Calculated properties

We ran a learned potential, on a structure that the potential relaxed and DFT didn't on BaHo3Ir3 (P4/nmm, tetragonal) and found that its equilibrium volume V0 from ML force field relaxation only (no DFT relaxation) is 23.59 Å³ per atom, its formation energy from a machine-learning potential on its own relaxed structure without DFT relaxation is -0.660 eV atom⁻¹ and its ML-potential decomposition energy (negative if stable, structure relaxed by the potential and not by DFT) is 58 meV atom⁻¹. When the (10-13) surface of CdI2-type GeI2 (P-3m1) is calculated with r²SCAN+D4, the γ_surf is 0.17 J m-2. We ran PBE on SrCu2Ga (R-3m, rhombohedral) and found that its computed band gap is 0.00 eV. We ran PBE on a Σ7(21-30) zirconium bicrystal with both Be and Ni at the interface and found that its EGB is -0.366 J m-2, its energy change on solute segregation is -1.29 eV per solute, its segregation energy of the most weakly bound solute is -1.17 eV and its expansion normal to the grain boundary is 0.541 Å. We ran r2SCAN on spinel AgIn5S8 and found that its atomic volume is 23.0 Å³ per atom. When a (100)-oriented KTaN2 surface (I-42d, tetragonal) is calculated with r²SCAN+rVV10, the γ_surf is 1.91 J m-2. We ran VASP (PBEsol with hybrid band edges) on WS2:Ta (N_Ta = 10^20.7 cm⁻³, T_growth = 1100 °C, anion share = 0.55) and found that its log₁₀ of the hole density in cm⁻³ is 20.70 and its supersaturation (μ − μ_sat) is 0.0950 eV. We ran PBE on CuAu3 (Pm-3m) and found that its magnetic moment per atom is 0.00 μ_B/atom.